Formula, Space group, Case, Theory, Result
W5MoN6, P3m1, "neutral W vacancy (site 5 of 5), 48-atom cell", DFT-PBEsol, density of states within about 0.4 eV of the Fermi energy 0.605 states/eV per atom
LaCo4B4, P42/n, "(001) surface, 3.8 Å film", r2SCAN+rVV10, density of states within about 0.2 eV of the Fermi energy 0.702 states/eV per atom